formula & symmetry & case & theory & remark & result \\
\hline
B4 MgS(10-10) surface & - & 7.0-Å-thick slab & LAK & - & EA 2.66 eV \\
NbSnS$_{3}$Se & Cm & N$_{S}$ (site 5 of 6), 1-in-18 replacement & PET-MAD-S 1.6 (machine-learned potential) & doubtful: it includes the strain energy of another functional's geometry & substitutional energy 1.29 eV \\
BaPd$_{2}$PAs & P4/mmm & - & PBEsol & doubtful & D(E) averaged from about 0.4 eV below to about 0.4 eV above E$_{F}$ 0.448 states/eV per atom \\
Rb$_{2}$GeS$_{3}$ & C2/m & N$_{S}$ (6-fold site), with 16.7% nitrogen & PBE & - & total spin magnetic moment of the cell 1 Bohr magnetons; highest spin moment of any atom 0.555 Bohr magnetons \\